According to PET-MAD-S 1.6 (machine-learned potential), Hg$_{3}$MgTe$_{4}$ (P$\bar{4}$m2) has an E$_{form}$ of -0.4 eV/atom.

According to vdW-DF-cx, Te$_{2}$V (P$\bar{6}$m2) (on the lattice of MoTe2) has a net spin moment of 0.3 μB per atom.

At the HISS level, KScSe$_{2}$ (R$\bar{3}$m) (on the lattice of KScS2) shows a calculated direct band gap of 3.607 eV.

At the GGA-PBEsol level, GeSi7 (I-42m) (+3% biaxial strain in the (001) plane) shows a ΔE vs. the undeformed cell of 17.69 meV per atom and a ⟨σ$_{∥}$⟩ (tension positive) of 4.444 GPa.

At the GGA-PBEsol level, MgO$_{6}$P$_{2}$ (P$\bar{3}$1m) shows a reciprocal of the direction-averaged inverse hole effective mass of 2.737 m0, a modulus of rigidity (Hill average) of 115.5 GPa, a polycrystalline Young's modulus (Hill) of 285.0 GPa, an elastic constant C$_{11}$ of 495.4 GPa and an elastic constant C$_{12}$ of 151.2 GPa.

At the r2SCAN+D3(BJ) level, Mo$_{3}$SSe$_{7}$W (P3m1) (at 4.5 GPa) shows a calculated bandgap energy of 0.6 eV.

According to PBEsol+SOC, L12 Fe$_{3}$Ga (Pm$\bar{3}$m) has a net spin moment of 1.7 μB per atom.

At the PET-MAD-S 1.6 (machine-learned potential) level, CaHNa$_{2}$Sb (P4/mmm) shows a bulk modulus K of 31 GPa.